Within r²SCAN, V12AuSi3 (space group Pmmm) is found to have an elastic stiffness constant C44 of 76.7 GPa, an elastic stiffness constant C55 of 93.4 GPa and an elastic stiffness constant C66 of 87.2 GPa.
Zn3CoMg2 (space group R-3m) was studied in r²SCAN, where its elastic stiffness constant C11 equals 153 GPa, its elastic stiffness constant C12 equals 42.7 GPa, its elastic stiffness constant C13 equals 37.3 GPa, its elastic stiffness constant C33 equals 184 GPa, its elastic stiffness constant C44 equals 59.2 GPa and its elastic stiffness constant C14 equals 11.6 GPa.
Within r²SCAN, InRu2Zr3 (space group P4/mmm) is found to have an elastic stiffness constant C11 of 282 GPa, an elastic stiffness constant C12 of 65.2 GPa, an elastic stiffness constant C13 of 107 GPa, an elastic stiffness constant C33 of 148 GPa, an elastic stiffness constant C44 of 68.3 GPa and an elastic stiffness constant C66 of 60.0 GPa.
SnFeMo (space group F-43m) was studied in r²SCAN, where its elastic stiffness constant C11 equals 336 GPa, its elastic stiffness constant C12 equals 114 GPa and its elastic stiffness constant C44 equals 43.3 GPa.
NbK2O2F3 (space group Pnma) was studied in r²SCAN, where its elastic stiffness constant C11 equals 55.3 GPa, its elastic stiffness constant C12 equals 21.5 GPa, its elastic stiffness constant C13 equals 13.7 GPa, its elastic stiffness constant C22 equals 92.1 GPa, its elastic stiffness constant C23 equals 28.3 GPa and its elastic stiffness constant C33 equals 73.2 GPa.
Within r²SCAN, IrZrSi2 (space group Cmcm) is found to have an elastic stiffness constant C11 of 176 GPa, an elastic stiffness constant C12 of 146 GPa, an elastic stiffness constant C13 of 156 GPa, an elastic stiffness constant C22 of 284 GPa, an elastic stiffness constant C23 of 178 GPa and an elastic stiffness constant C33 of 232 GPa.
NbMnZn2O6 (space group P1) was studied in r²SCAN+U, where its elastic stiffness constant C11 equals 321 GPa, its elastic stiffness constant C12 equals 148 GPa, its elastic stiffness constant C13 equals 123 GPa, its elastic stiffness constant C22 equals 257 GPa, its elastic stiffness constant C23 equals 102 GPa and its elastic stiffness constant C33 equals 245 GPa.
Within r²SCAN, PdNiV (space group Imm2) is found to have an elastic stiffness constant C11 of 292 GPa, an elastic stiffness constant C12 of 189 GPa, an elastic stiffness constant C13 of 107 GPa, an elastic stiffness constant C22 of 269 GPa, an elastic stiffness constant C23 of 189 GPa and an elastic stiffness constant C33 of 319 GPa.